Simulation summary

Crystal; Symmetry; Theory; Result
Ca1 Co1 F5; #12; r2SCAN+U; largest spin moment within a sphere 3.11 μB
In5 Y4; #193; DFT (r2SCAN); "interband ε2 (3 eV) 10; interband ε2 (5 eV) 7.6"
Cu1 O1 Se1 Sr1; #186; hybrid DFT (HSE06); calculated gap of one spin 3.13 eV
Cs6H5I; C2/m; DFT (r2SCAN); r2SCAN gap without the coupling 3.33 eV
Ge1 Hf2 Sb1; #160; DFT (r2SCAN); "plasma frequency 3.28 eV; rms Fermi velocity 4.24 ×10⁵ m/s; resistivity times mean free path 19.9 ×10⁻¹⁶ Ω m²; lowest plasma frequency 2.12 eV; highest plasma frequency 3.73 eV; resistivity times mean free path along best axis 15.7 ×10⁻¹⁶ Ω m²"
Ba4 Mo2 Na2 O11; #38; hybrid DFT (HSE06); calculated band gap 4.01 eV
PdIrVO6; P-31c; DFT (r2SCAN); "energy above hull 92 meV/atom; cohesive energy 4.99 eV/atom; density 8.04 g/cm³; formation energy with spin-orbit coupling -1.343 eV/atom"
LaAg4Al8; I4/mmm; DFT (r2SCAN); "states at the Fermi level per eV per atom of its element (La 5d) 0.63; states at the Fermi level per eV per atom of its element (La 4f) 0.15; states at the Fermi level per eV per atom of its element (Ag 4d) 0.065; states at the Fermi level per eV per atom of its element (Al 3p) 0.21"
As1 Ba2 P1 Sn1; #11; r2SCAN+rVV10; "electrons per atom (filled shells, Ba 5p) 6.0; band centre from the valence band top (filled shells, Ba 5p) -13.66 eV; electrons per atom (filled shells, Sn 5s) 1.6; band centre from the valence band top (filled shells, Sn 5s) -7.21 eV; electrons per atom (filled shells, Sn 5p) 2.7; electrons per atom (filled shells, As 4s) 1.8"
Bi2 Pd5 Se2; #12; DFT (r2SCAN); "mean Bader charge (Pd) -0.14 e; mean Bader charge (Bi) 0.66 e; mean Bader charge (Se) -0.31 e"
Ca1 F1 Mg1 Mn1 O4; #15; r2SCAN+U shifted to the HSE06 gap; "onset of direct absorption at 1 per μm 3.59 eV; calculated onset above band gap 0.09 eV; onset of direct absorption at 10 per μm 3.83 eV; direct absorption at 589 nm 0.00 per μm; efficiency of an ideal solar cell 0.5 μm thick by direct absorption 0.9 %"
CuPtO4; P21/c; hybrid DFT (HSE06); calculated band gap 0.16 eV